crystal	space group	functional	remark	result
triclinic FeS<sub>2</sub>O<sub>6</sub>	P-1	DFT-HSE06	-	electronic permittivity 2.59; refractive index 1.61; birefringence 0.107; reflectance below the gap 0.054; electronic polarisability 10.7 Å³ per formula unit
rhombohedral CdZnSe<sub>2</sub>	R3m	DFT-HSE06	-	electronic permittivity 6.13; refractive index 2.48; birefringence 0.021; reflectance below the gap 0.180; electronic polarisability 15.2 Å³ per formula unit
orthorhombic Sr<sub>2</sub>Cu<sub>3</sub>O<sub>5</sub>	Immm	DFT-HSE06	-	electronic permittivity 4.98; refractive index 2.23; birefringence 0.344; reflectance below the gap 0.145; electronic polarisability 16.8 Å³ per formula unit
monoclinic CaSn(PO<sub>4</sub>)<sub>2</sub>	C2/c	DFT-r2SCAN	-	electronic permittivity 2.84; ionic permittivity 5.98; refractive index 1.68; birefringence 0.021; reflectance below the gap 0.065; electronic polarisability 13.7 Å³ per formula unit
triclinic Mg<sub>3</sub>Ti<sub>9</sub>O<sub>20</sub>	P1	DFT-HSE06	-	electronic permittivity 4.98; refractive index 2.23; birefringence 0.186; reflectance below the gap 0.145; electronic polarisability 50.1 Å³ per formula unit
monoclinic Cr<sub>2</sub>VSe<sub>4</sub>	C2/m	r2SCAN and HSE06	-	electronic permittivity 10.1; ionic permittivity 2.40; refractive index 3.18; birefringence 0.243; reflectance below the gap 0.272; electronic polarisability 24.7 Å³ per formula unit
CaSiAs2	I-42d	DFT-HSE06	-	electronic permittivity 9.20; refractive index 3.03; birefringence 0.115; reflectance below the gap 0.254; electronic polarisability 16.9 Å³ per formula unit
monoclinic PbTaF<sub>7</sub>	P2<sub>1</sub>/m	DFT-HSE06	-	electronic permittivity 2.72; refractive index 1.65; birefringence 0.034; reflectance below the gap 0.060; electronic polarisability 10.6 Å³ per formula unit
Ca2LaAgF8	I4/mmm	DFT-HSE06	-	electronic permittivity 2.31; refractive index 1.52; birefringence 0.003; reflectance below the gap 0.043; electronic polarisability 12.7 Å³ per formula unit
cubic CsTlF<sub>3</sub>	Fm-3m	DFT-r2SCAN	has imaginary modes	electronic permittivity 2.87; refractive index 1.69; birefringence 0.000; reflectance below the gap 0.066; electronic polarisability 10.1 Å³ per formula unit; highest polar longitudinal frequency 428 cm-1
trigonal Ca(SCN)<sub>2</sub>·4H<sub>2</sub>O	P3<sub>2</sub>21	r2SCAN and r2SCAN+rVV10	-	electronic permittivity 2.68; ionic permittivity 3.34; refractive index 1.64; birefringence 0.005; reflectance below the gap 0.058; electronic polarisability 19.0 Å³ per formula unit
Ag2Zn2TeO6	C2/m	DFT-HSE06	-	electronic permittivity 3.72; refractive index 1.93; birefringence 0.050; reflectance below the gap 0.101; electronic polarisability 17.4 Å³ per formula unit
trigonal Mg<sub>3</sub>BiSb	P3m1	r2SCAN and r2SCAN+rVV10	-	electronic permittivity 12.8; ionic permittivity 14.3; refractive index 3.58; birefringence 0.246; reflectance below the gap 0.317; electronic polarisability 25.4 Å³ per formula unit
triclinic CuNb<sub>2</sub>O<sub>6</sub>	P-1	r2SCAN and HSE06	-	electronic permittivity 4.45; ionic permittivity 10.6; refractive index 2.11; birefringence 0.256; reflectance below the gap 0.127; electronic polarisability 14.3 Å³ per formula unit
orthorhombic Cs<sub>2</sub>LiVO<sub>4</sub>	Cmc2<sub>1</sub>	DFT-HSE06	-	electronic permittivity 2.87; refractive index 1.70; birefringence 0.019; reflectance below the gap 0.067; electronic polarisability 13.9 Å³ per formula unit
LuScO3	P63/mmc	DFT-HSE06	-	electronic permittivity 3.74; refractive index 1.93; birefringence 0.004; reflectance below the gap 0.101; electronic polarisability 7.46 Å³ per formula unit